{"compound": "(11-20)-oriented S1 Sb2 Sc3 surface", "space_group": "P-3m1", "system": "3.9 Å slab", "method": "PET-OMAD-S (machine-learned potential)", "specific surface energy [J/m^2]": 0.94}
{"compound": "ScHfCuGa", "space_group": "F-43m", "system": "(110) surface, 9.2 Å film", "method": "MACE-MPA-0 (machine-learned potential)", "specific surface energy [J/m^2]": 1.35}